Calculated properties

Rb2NaAlH6 (Fm-3m), neutral H interstitial, 40-atom cell, from the pure elements by r2SCAN+D3(BJ) → E_form 2.0 eV
RbCaCl3 (P4/mbm), (100) surface, 11.0 Å film by LAK → E_vac − E_VBM 7.5 eV
SnGe3 (P-1), P atom occupying a Sn lattice site (PSn) (next to 2 Ge and 2 Sn), sublattice concentration 1/8 by GGA-PBEsol → N(E) within ~0.4 eV of E_F 0.159 states/eV per atom
Ba2FeBiO6 (Fm-3m), (110) surface, 5.8 Å film by HSE (remark: not the ground state) → E_vac − E_CBM 4.1 eV
SrMgAuAg (R3m), (11-20) surface, 9.4 Å film by r²SCAN → work function Φ 3.4 eV
Ta2WMoS8 (Imm2), Br atom occupying a S lattice site (BrS) (site 4 of 4), sublattice concentration 1/16 by r²SCAN (remark: doubtful: it includes the strain energy of another functional's geometry) → ΔE_sub 1.1 eV
GeSi13C2 (Cm) by MGGAC → N(E) within ~0.4 eV of E_F 0.048 states/eV per atom
V3As2 (P4/m), Bi substituting for As (8-fold site), 1 in 16 by GGA-PBEsol → N(E) within ~0.4 eV of E_F 0.836 states/eV per atom, degree of spin polarisation around E_F 4.33 %, total spin magnetic moment of the cell 2.237 Bohr magnetons, maximum site-projected spin moment 0.807 Bohr magnetons